First-principles data

Formula; Space group; Theory; Remark; ΘD (elastic) [K]
orthorhombic Zr2WSi6; C222; PBEsol; -; 583.4
SrMg2SbBi; P3m1; PBEsol; -; 235.3
orthorhombic Ag3Si; Cmmm; BEEF-vdW; -; 194.3
monoclinic Au2Al2SSe3; C2; PBEsol; -; 170.2
B2NP; Pmn21; PET-OMAD-S (machine-learned potential); -; 1204
orthorhombic MgSc2In; Cmcm; PBEsol; -; 339.8
rhombohedral YAsO3; R3m; PBEsol; -; 297.1
NaLiCa2SbP; Pm; PBEsol; -; 263.2
rhombohedral AlIrF6; R-3; PBEsol; -; 377.6
NaC2N2Br; C2/m; PBEsol; -; 228.2
orthorhombic V2PtSi2; Immm; PBEsol; -; 397.4
Zr2InAl; P4/mmm; HSE06; -; 368.1
cubic CrMnCoSi; F-43m; PBEsol; doubtful; 564.9
trigonal Ca3Mg2Cu2P4; P-3m1; HSE06; -; 477.4
monoclinic BaSrTiS4; P21/m; PBEsol; -; 192.7
rhombohedral MgSc2N; R-3m; PBEsol; -; 534.0
trigonal PbSiTeO6; P312; PBEsol; -; 418.9
Hg2Zn3S5; R3m; PBEsol; -; 244.4
Cd3Be2SeTe4; I-4m2; PBEsol; -; 204.9
trigonal Sr2GeSe3; P-3m1; PBEsol; -; 274.4
tetragonal Rh2PdSn; I4/mmm; PBEsol; -; 332.7
tetragonal BeCd3Se4; I-42m; PBEsol; -; 223.6
monoclinic Mg2ZnN2; C2/m; HSE06; -; 509.9
trigonal SrCa2Te3; P-3m1; LDA; -; 242.8